TlPuO3(SeO3) (space group P1) by r2SCAN+U => mean Bader atomic volume of thallium 31.5 Å3, mean Bader atomic volume of plutonium 14.4 Å3, mean Bader atomic volume of selenium 16.2 Å3, mean Bader atomic volume of oxygen 17.1 Å3
Cu3 Mg1 O14 V4 (space group P1, triclinic) by r2SCAN => density of states effective mass for electrons 3.6 m0, CB effective density of states at 300 K 1.7e+20 cm⁻³, E(next same-spin CB) − E(lowest CB) 0.07 eV, energy of the opposite-spin conduction band minimum above the CBM 0.08 eV, effective mass (holes) 19 m0, hole density-of-states effective mass 9.9 m0